Computed values

- tetragonal Sr2MnSbO6 (I4/m, #87): r²SCAN+U band-gap shift per unit pressure -25.1 meV/GPa, calculated dE_g/d ln V 3.72 eV, calculated rate of change of the minimum vertical gap with the natural logarithm of volume 2.93 eV, relative change in magnetic moment per unit volumetric strain, (dM/M)/(dV/V) 0.18, bulk modulus 148 GPa
- BaYF5 (P21/m): r²SCAN + SOC r2SCAN gap with SOC 7.46 eV